Simulation summary

formula & space group & system & method & remark & result \\
\hline
reaction Ni(iPr-dad)2* → Ni(iPr-dad)* + iPr-dad* on Al/Ni-terminated NiAl(110) precovered with 0.6 iPr-dad per nm² & - & 1.64 nm² cell, iPr-dad: 1,4-diisopropyl-1,4-diazabutadiene & harmonic transition-state theory on optB88-vdW//rev-vdW-DF2 & the same calculation in rev-vdW-DF2 missed its lab check on clean surfaces' barriers; the path may rise further; any barrier to entering the layer is left out; only an estimate, as no saddle converged; may be too fast, as any rise to the separated fragments isn't counted & log10 of the reaction probability per collision from the gas (300 °C, if the layer doesn't block it) -5.0 \\
zinc-blende ZnSe & F-43m & interstitial O & r2SCAN with HSE06 band edges & a lower state may be missing; the host's gap may be too narrow & transition level above valence band (+1/0) 0.18 eV; transition level below conduction band (+1/0) 2.24 eV \\
a shorted capacitor of polar (Pca21) Hf0.5Zr0.5O2 (001) between TaN(001) electrodes & - & 8 cation planes thick, ordered alloy, rock-salt TaN strained to fit the film, abrupt single-domain model, polarization counted from cubic fluorite & PBEsol with a finer k-mesh on r2SCAN+rVV10 geometries & the same calculation in HSE06 missed its lab check; the electrode is strained by up to 6.9% & electron barrier (interface that the polarization points toward) 0.83 eV \\
HCl-induced splitting of ScCl$_{2}$(H$_{2}$O)-OSc(OH)$_{2}$(H$_{2}$O) (Sc$_{2}$O$_{3}$ model cluster) at its Sc–O bond under aqueous conditions & - & 3 extra explicit H2O, [etchant] = 1 M (pre-associated), not the lowest path found, metal first coordinates the incoming group & ωB97M-V/SMD//B3LYP-D4 & this method missed its lab check; the metal has fewer neighbors than in many solids, so may react far more easily than its film; the metal may hold too few waters; ωB97M-V's barriers on metals are below measured ones; forms with a further bridge, which can be much lower, were left out & Gibbs energy barrier at 25 °C (largest rise from the reactants or any minimum reached first) 62.5 kJ/mol \\
the reaction CF3C(O)CC(CF3)O* → CC(CF3)O* + CF3CO* on Ir(100) & - & - & RPBE//rev-vdW-DF2 & - & activation barrier from the adsorbed reactant 0.90 eV \\
MgO & - & scandium atom occupying a magnesium lattice site neighboring a lithium atom occupying a magnesium lattice site, +1 charge state, S = 1/2, symmetry close to Cs & PBEsol on HSE06 geometries & HSE06, which gave the structure, may spread the hole too far & net spin on all the Li atoms 0.00 electrons; net spin on all the Mg atoms -0.02 electrons; net spin on all the O atoms 1.02 electrons; net spin on all the Sc atoms 0.00 electrons \\
(10$\bar{1}$0)-oriented β-Si$_{3}$N$_{4}$ covered by NH$_{2}$ and NH species at respective areal densities of 4.5 and 4.5 per nm² & - & etch step (*N)2SiF2 + HF(g) + H2O(g) → (*N)SiF3 + *NH + H2O(g) (HF breaking the Si-N back bond, with H2O as the proton's relay; once the site has reacted with 1 HF), 1.32 nm² supercell & transition-state theory on RPBE//r2SCAN+rVV10 & r2SCAN+rVV10 missed its lab check on barriers; a lower path may exist & log10 of the rate constant of crossing the barrier in s⁻¹ (from the adsorbed state, 25 °C) -23.4; log10 of the rate constant of crossing the barrier in s⁻¹ (from the adsorbed state, 250 °C) -7.8; log10 of the rate constant of crossing the barrier in s⁻¹ (from the adsorbed state, 600 °C) 0.4 \\
SiO$_{2}$ (amorphous, OH surface density 4.1/nm²) & - & etch step (*O)2SiF2 + Cl2(g) → (*O)SiClF2 + *OCl (Cl2 breaking the Si-O back bond; once the site has reacted with 1 HF), Si center, neighbors before reaction F (1.57 Å), F (1.58 Å), O (1.60 Å) and O (1.61 Å), scission of the 1.60 Å bond, 1.45 nm² cell & r2SCAN+rVV10 & this method missed its lab check on barriers; a higher saddle may lie on the way; a lower path may exist; a spin crossing wasn't calculated; one patch of a glass that a learned potential made; one site of one small amorphous model; the surface is metastable, as it has a lower form & activation barrier (from the adsorbed state) 3.13 eV; transition-state energy (relative to the separated reactants) 2.66 eV; reverse barrier 1.54 eV; overall barrier (largest rise from any state to a later one) 3.13 eV \\
bare C54-TiSi2(001) & - & surface Ti atom (bonded to 8 Si, and to O and C of the adsorbate; level with the adsorbate-free surface's top heavy atom) beside reacted W(CO)6 (split into C6O5W (on Si and Ti) and O (on Si and Ti)), coverage 0.64 per nm² & r2SCAN ΔSCF on r2SCAN+rVV10 geometries & its lab check passed, but had no case like this; the thin slab distorts; the surface is metastable, as it has a lower form; its calibration, in a metal, may not carry over; other products may be lower & core-level Ti 2p3/2 binding energy (from the Fermi level, calibrated to one measured line) 454.04 eV \\
oxygen vacancy (V_O) close to the interface between amorphous La$_{2}$O$_{3}$ and amorphous SiO$_{2}$ & - & depth in a-La$_{2}$O$_{3}$ = 2.4 Å, relative to interface 1 & HSE06 & one site in one model; the glass itself may hold the carrier; this method missed its lab check & transition level above valence band of amorphous La2O3 (+1/0) 3.87 eV; transition level above valence band of amorphous La2O3 (0/-1) 4.32 eV \\
gaseous SiCl2(OSiMe3) & - & name: dichloro(trimethylsiloxo)silicon & binary-encounter-Bethe (BEB) theory on G0W0 levels//ωB97X-D3(BJ) & not checked against measurements & total electron-impact ionization cross section at 70 eV 23.8 Å²; total electron-impact ionization cross section at 100 eV 22.9 Å²; total electron-impact ionization cross section at 200 eV 17.8 Å²; total electron-impact ionization cross section at 500 eV 10.3 Å²; total electron-impact ionization cross section at 1000 eV 6.18 Å² \\
dissociation of adsorbed Mo(PF$_{3}$)$_{6}$ into adsorbed Mo(PF$_{3}$)$_{5}$ and PF$_{3}$ on the Si-terminated (112) surface of tetragonal MoSi$_{2}$ carrying 1.2 N(CH$_{3}$)$_{2}$ per nm² & - & 1.65 nm² surface supercell & harmonic transition-state theory on RPBE//rev-vdW-DF2 & may be too fast, as any rise to the separated fragments isn't counted & log10 of the reaction probability per collision from the gas (300 °C, if the layer doesn't block it) -21.9 \\
adsorbate-free rutile-type SnO$_{2}$(110) & - & ordered monolayer of the amine C4H11N (R-NH2 → RNH2*, R = butyl), Γ = 3.11 molecules nm⁻², 2/cell & rev-vdW-DF2 & this kind of calculation missed its lab check; sensitive to the slab's thickness & monolayer thickness (from the uncoated surface's top atom to the molecules', not counting H) 3.4 Å \\
a-Al$_{2}$O$_{3}$ functionalized with OH at 7.2 groups/nm² & - & Ru atom (in a molecule with no bond to the surface; bonded to 7 C) of intact adsorbed tricarbonyl(2,3-dimethylbutadiene)ruthenium, coverage 0.90 × 10¹⁴ cm⁻² & HSE06 ΔSCF on r2SCAN+rVV10 geometries & not checked against measurements; one small patch, and a learned potential made the glass; the surface is metastable, as it has a lower form; less sure for a transition metal in a compound & core-level Ru 3d5/2 binding-energy shift (relative to Ru bonded to 7 C in gaseous Ru(dmbd)(CO)3) -0.20 eV \\
GaP & - & silicon atom occupying a gallium lattice site neighboring a nitrogen atom occupying a phosphorus lattice site, charge 0, spin 1/2, about Cs symmetry, nucleus: Ga with 1 N at 2.14 Å and 3 P at 2.39 to 2.40 Å, 3.32 Å from the atom with the most spin, mean of 2 alike & HSE06 & probably depends on the cell's size & net spin on the atom (in its Voronoi cell) 0.083 electrons; net s spin on the atom (in its PAW sphere) 0.032 electrons; net p spin on the atom (in its PAW sphere) 0.028 electrons; net d spin on the atom (in its PAW sphere) 0.003 electrons \\
a bilayer of H-MoSTe (S-Mo-Te from the bottom) on H-MoSTe (Te-Mo-S from the bottom) in AbA BaB stacking & - & sites lettered from the bottom, anions in capitals & LDA & not checked against measurements & interlayer spacing between the facing atomic planes 2.907 Å; interlayer shear mode of rigid layers 15.8 cm-1; interlayer breathing mode of rigid layers 33.5 cm-1 \\